Compound  Case  Functional  Remark  Result
hydroxylated monoclinic HfO2(001), with 7.6 bridging OH per nm², after adding 7.6 HF per nm²  one impact of a neutral 50 eV Ar atom, incident along the normal, aimed at a point 0.1 Å from the highest Hf atom, on a line that passes 0.70 Å from F at the top and 1.99 Å from H at the top, slab at 0 K  r2SCAN molecular dynamics  the total energy wasn't well conserved; an atom too slow to escape was removed all the same; one trajectory, not a mean  E_kin of the remaining atoms at the final time step (386 fs) 10.05 eV; final potential energy gain after 386 fs 17.36 eV; energy dissipated by the damping representing the surrounding solid by the end of the 386 fs run 11.67 eV
clean (100) surface of MgO  one impact of a neutral 15 eV Ar atom, incident along the normal, on a line that passes 1.09 Å from O at the top and 1.11 Å from Mg at the top, slab at 0 K  r2SCAN molecular dynamics  the total energy wasn't well conserved; one trajectory, not a mean  E_kin of the remaining atoms at the final time step (238 fs) 4.62 eV; final potential energy gain after 238 fs 4.28 eV; energy dissipated by the damping representing the surrounding solid by the end of the 238 fs run 2.59 eV